B$_2$PSb (R3m, rhombohedral) was studied in PET-OMat-S+D3(BJ) (machine-learned potential), where its Tr(κ$_L$)/3 at 300 K equals 110.8 W/(m·K), its κ$_{ph}$(300 K) perpendicular to the c axis equals 142.6 W/(m·K) and its Tr(κ$_L$)/3 at 300 K with zero isotopic mass variance equals 128.8 W/(m·K).